- Cs3Sr2SnBr9 in P-3m1: r2SCAN+rVV10 formation energy per atom -1.9 eV per atom
- SrIn2As2 in P2/m: r2SCAN+rVV10 formation energy per atom -0.8 eV per atom
- Hf6PdIn2 in P-62m: r2SCAN meta-GGA formation energy per atom -0.3 eV per atom
- La2Ni2Sn in Cmmm: r2SCAN meta-GGA formation energy per atom -0.5 eV per atom
- Ca2AlSi in P21/m: r2SCAN meta-GGA formation energy per atom -0.5 eV per atom
- Y5Mg in C2/m: r2SCAN meta-GGA formation energy per atom 0.0 eV per atom
- Hg2UF6 in P-31m: r2SCAN+rVV10 formation energy per atom -2.8 eV per atom
- CaRh2Ga2 in P4/nmm: r2SCAN meta-GGA formation energy per atom -0.8 eV per atom
- In2ZrF6 in P-3m1: r2SCAN+rVV10 formation energy per atom -3.0 eV per atom
- Y2SiO4(CO3) in P-1: r2SCAN meta-GGA formation energy per atom -3.1 eV per atom
- CsK2InBr4 in P2/m: r2SCAN+rVV10 formation energy per atom -1.6 eV per atom
- C2H9B7Sb2 in Pna2_1: r2SCAN+rVV10 formation energy per atom 0.0 eV per atom
- SnBiSb2 in R-3m: r2SCAN+rVV10 formation energy per atom 0.0 eV per atom
- Rb2OsBr2Cl4 in Fmmm: r2SCAN+rVV10 formation energy per atom -1.4 eV per atom
- YSc2GeC in P4/mmm: r2SCAN meta-GGA formation energy per atom -0.8 eV per atom
- Ag3TeS in R-3: r2SCAN meta-GGA formation energy per atom 0.0 eV per atom